{"compound": "tetragonal ZrGa2Al", "space_group": "I-4m2, No. 119", "method": "r2SCAN+SOC", "volume [Å³ per atom]": 17.3}
{"compound": "tetragonal Ca2Ir2GaSi", "space_group": "P4mm, No. 99", "method": "HSE06 hybrid DFT", "volume [Å³ per atom]": 20.4}
{"compound": "tetragonal YZrAs", "space_group": "P4/nmm, No. 129", "method": "PET-OMAD-S (machine-learned potential)", "volume [Å³ per atom]": 21.6}
{"compound": "monoclinic Na3LiNpO5", "space_group": "Cm, No. 8", "method": "MACE-MPA-0 (machine-learned potential)", "volume [Å³ per atom]": 13.1}
{"compound": "Zr3GeO", "space_group": "Cmcm", "method": "DFT (PBEsol)", "volume [Å³ per atom]": 16.3}
{"compound": "tetragonal YRhBi2", "space_group": "P4/nmm, No. 129", "method": "r2SCAN+SOC", "volume [Å³ per atom]": 24.7}
{"compound": "Ni2CuS6", "space_group": "C2/m", "method": "r2SCAN+D3(BJ)", "volume [Å³ per atom]": 16.0}
{"compound": "orthorhombic Lu2Te3", "space_group": "Fddd, No. 70", "method": "r2SCAN+rVV10", "volume [Å³ per atom]": 32.5}
{"compound": "AgInSn", "space_group": "F-43m", "method": "r2SCAN meta-GGA", "volume [Å³ per atom]": 24.7}
{"compound": "Ca2AuAsO6", "space_group": "C2/m", "method": "HSE06 hybrid DFT", "volume [Å³ per atom]": 12.2}
{"compound": "orthorhombic In3Al2P3Sb2", "space_group": "Imm2, No. 44", "method": "r2SCAN meta-GGA", "volume [Å³ per atom]": 26.9}
{"compound": "tetragonal Na2CdTiO4", "space_group": "I-4, No. 82", "method": "HSE06 hybrid DFT", "volume [Å³ per atom]": 15.1}
{"compound": "orthorhombic Hf5ZrMnZn5", "space_group": "Imm2, No. 44", "method": "DFT (PBEsol)", "volume [Å³ per atom]": 17.0}
{"compound": "orthorhombic TiNb3Mo5", "space_group": "Imm2, No. 44", "method": "PET-MAD-S 1.6 (machine-learned potential)", "volume [Å³ per atom]": 16.6}
{"compound": "monoclinic NbV2Cr", "space_group": "C2/m, No. 12", "method": "r2SCAN meta-GGA", "volume [Å³ per atom]": 14.0}
{"compound": "monoclinic Hf3Ru4In", "space_group": "C2/m, No. 12", "method": "PET-OMat-S (machine-learned potential)", "volume [Å³ per atom]": 16.9}